DFT results

K1 Pa1 Pd1 Se3 (Cmcm) / r²SCAN+rVV10 / average Bader volume of K 20.5 Å³ / average Bader volume of Pd 20.4 Å³ / average Bader volume of Pa 19.8 Å³ / average Bader volume of Se 30.9 Å³
CaIr2B2 (Fddd) / r²SCAN / average Bader volume of Ca 13.0 Å³ / average Bader volume of Ir 21.2 Å³ / average Bader volume of B 9.0 Å³
H1 Na1 O7 Se2 Zn2 (Pnma) / r²SCAN / average Bader volume of Na 8.9 Å³ / average Bader volume of Zn 8.9 Å³ / average Bader volume of H 3.1 Å³ / average Bader volume of Se 16.2 Å³ / average Bader volume of O 15.0 Å³
B4 Fe1 Ir2 Rh2 Y2 (Fmmm) / r²SCAN / average Bader volume of Y 13.9 Å³ / average Bader volume of Fe 12.4 Å³ / average Bader volume of Rh 16.1 Å³ / average Bader volume of Ir 18.4 Å³ / average Bader volume of B 8.6 Å³
Bi2 Cu1 Pd8 (C2/m) / r²SCAN / average Bader volume of Pd 16.4 Å³ / average Bader volume of Cu 12.0 Å³ / average Bader volume of Bi 18.4 Å³
Fe4 P2 Y1 (P4$_{2}$/mnm) / r²SCAN / average Bader volume of Y 13.9 Å³ / average Bader volume of Fe 11.8 Å³ / average Bader volume of P 17.9 Å³
Au1 Bi1 S2 (R-3m) / r²SCAN+rVV10 / average Bader volume of Bi 22.2 Å³ / average Bader volume of Au 34.6 Å³ / average Bader volume of S 27.6 Å³
Ag4 Al1 Ga3 La2 (P-4m2) / r²SCAN / average Bader volume of La 23.4 Å³ / average Bader volume of Ag 23.6 Å³ / average Bader volume of Ga 19.0 Å³ / average Bader volume of Al 13.4 Å³
Na2 S5 Si1 Ti1 (Cmc2$_{1}$) / r²SCAN / average Bader volume of Na 9.6 Å³ / average Bader volume of Ti 9.3 Å³ / average Bader volume of Si 6.0 Å³ / average Bader volume of S 30.7 Å³
Ba1 Ge2 Mg1 Pt1 (I-4m2) / r²SCAN / average Bader volume of Ba 25.3 Å³ / average Bader volume of Mg 6.4 Å³ / average Bader volume of Pt 27.8 Å³ / average Bader volume of Ge 25.7 Å³
Zn4Ga7Al (P-3m1) / r²SCAN / average Bader volume of Zn 15.5 Å³ / average Bader volume of Ga 18.1 Å³ / average Bader volume of Al 12.8 Å³
Na4ScPu3S8 (R-3m) / r²SCAN / average Bader volume of Na 9.4 Å³ / average Bader volume of Sc 10.6 Å³ / average Bader volume of Pu 20.2 Å³ / average Bader volume of S 32.2 Å³
KPb2PuBr8 (P2/m) / r²SCAN+U / average Bader volume of K 21.8 Å³ / average Bader volume of Pb 26.4 Å³ / average Bader volume of Pu 21.8 Å³ / average Bader volume of Br 42.9 Å³
Cl2 Mg2 S1 (P-3m1) / r²SCAN+rVV10 / average Bader volume of Mg 5.5 Å³ / average Bader volume of S 28.9 Å³ / average Bader volume of Cl 30.7 Å³
Ru5 Ta6 V1 (Cmmm) / r²SCAN / average Bader volume of Ta 14.1 Å³ / average Bader volume of V 11.4 Å³ / average Bader volume of Ru 18.3 Å³
Au1 Ga5 Sr2 (Cmcm) / r²SCAN / average Bader volume of Sr 18.9 Å³ / average Bader volume of Au 32.3 Å³ / average Bader volume of Ga 21.5 Å³